Computed values

When the recoil ejection of Si from the surface of clean Si0.5Ge0.5(100)-p(2×2) surface with buckled dimers (kick along the outward normal to the Si atom, which has 3 Si-Ge bonds to the surface and lies 0.88 Å below the highest atom, 1.22 nm² cell at 0 K, one trajectory after a recoil of 6.391 eV) is calculated with r2SCAN molecular dynamics, the Si kinetic energy perpendicular to the surface at 85.05 fs is 0.61 eV, the Si kinetic energy perpendicular to the surface at 112.87 fs is 0.38 eV and the Si kinetic energy perpendicular to the surface at 148.64 fs is 0.22 eV.
When the recoil ejection of Si from the surface of bare α-quartz SiO2(0001), closed by siloxane bridges (kick along the outward normal to the Si atom, which has 4 Si-O bonds to the surface and lies 0.63 Å below the highest atom, 1.44 nm² cell at 0 K, one trajectory after a recoil of 26.31 eV) is calculated with r2SCAN molecular dynamics, the Si kinetic energy perpendicular to the surface at 37.79 fs is 4.49 eV, the Si kinetic energy perpendicular to the surface at 48.19 fs is 3.23 eV, the Si kinetic energy perpendicular to the surface at 58.22 fs is 2.48 eV, the Si kinetic energy perpendicular to the surface at 71.94 fs is 1.98 eV and the Si kinetic energy perpendicular to the surface at 84.36 fs is 1.78 eV.